Calculated properties

1. ZrCo4Ni in #216: r2SCAN formation energy per atom -0.1 eV atom⁻¹
2. TaNbNi14 in #123: r2SCAN formation energy per atom -0.1 eV atom⁻¹
3. Sr(H2PO4)2 in P1: r2SCAN+rVV10 formation energy per atom -2.1 eV atom⁻¹; vs experiment: Sr(H2PO4)2 (phase not stated): formation enthalpy = -749.2 kcal/mol (298 K)
4. Sc4GaBiN in #63: r2SCAN formation energy per atom -1.1 eV atom⁻¹
5. In2Sn5 in #166: r2SCAN formation energy per atom 0.2 eV atom⁻¹
6. BaLaPt in #164: r2SCAN+rVV10 formation energy per atom -0.7 eV atom⁻¹
7. CaAg3Sb2 in #71: r2SCAN formation energy per atom -0.3 eV atom⁻¹
8. Sr2Mg2As3 in #12: r2SCAN+rVV10 formation energy per atom -1.2 eV atom⁻¹
9. SrPd5P2 in #71: r2SCAN formation energy per atom -0.7 eV atom⁻¹
10. BaAlBO4 in #8: r2SCAN formation energy per atom -3.1 eV atom⁻¹
11. C2H2BF3IN in P21/c: r2SCAN+rVV10 formation energy per atom -1.2 eV atom⁻¹
12. La2Rh5B4 in #69: r2SCAN formation energy per atom -0.8 eV atom⁻¹
13. VFeRh2 in #123: r2SCAN formation energy per atom -0.3 eV atom⁻¹
14. KNaPb2Br6 in R3: r2SCAN+rVV10 formation energy per atom -1.4 eV atom⁻¹
15. Cu2MgSe2 in #58: r2SCAN formation energy per atom -0.6 eV atom⁻¹
16. CaCu4Au in F-43m: r2SCAN formation energy per atom -0.2 eV atom⁻¹